Simulation summary

formula, symmetry, case, theory, result
tetragonal Ti₂TaBi, "P4/mmm, no. 123", -, PBEsol, K_0 132 GPa
tetragonal ordered Mg₀.₆Cd₀.₄Se, "I-4m2, no. 119", -, PET-MAD-S 1.6 (machine-learned potential), lowest ω_opt(Γ) (< 0 if imaginary) 40.09 cm^-1
TaPtGa, F-43m, +2% uniaxial strain along [110], rMGGAC, "computed direct gap E_g,dir 1.231 eV"
RbGaH, R-3m, -, WC, computed band gap 0.00 eV